First-principles data

Calculations on NbRhNi<sub>2</sub> in P4/mmm, no. 123 with DFT-r2SCAN yield a formation enthalpy of -0.4 eV atom⁻¹. With DFT-PBEsol, we obtain for CaZrGe<sub>2</sub>O<sub>7</sub> in C2, no. 5 a formation enthalpy of -2.5 eV atom⁻¹. Calculations on TiNb<sub>2</sub>Ru<sub>5</sub>Al<sub>2</sub> in P4/mmm, no. 123 with SOGGA yield a formation enthalpy of -0.5 eV atom⁻¹. With rSCAN, we obtain for Pb<sub>2</sub>Sb<sub>2</sub>O<sub>4</sub>BrCl in Amm2, no. 38 (remark: doubtful: it includes the strain energy of another functional's geometry) a formation enthalpy of -1.5 eV atom⁻¹.